Computed values

| compound | symmetry | theory | r²SCAN energy gap without spin-orbit interaction [eV] |
|---|---|---|---|
| C<sub>26</sub>H<sub>28</sub>Cl<sub>2</sub>N<sub>4</sub>O<sub>2</sub>RuS<sub>2</sub> | C2, no. 5 | DFT (r2SCAN) | 2.37 |
| C<sub>7</sub>H<sub>10</sub>F<sub>6</sub>O<sub>4</sub> | C2/c, no. 15 | DFT (r2SCAN) | 6.93 |
| CsCaAsS<sub>4</sub> | P2<sub>1</sub>/m, no. 11 | DFT (r2SCAN) | 2.37 |
| BaSr<sub>2</sub>Y<sub>6</sub>O<sub>12</sub> | P-6, no. 174 | DFT (r2SCAN) | 3.47 |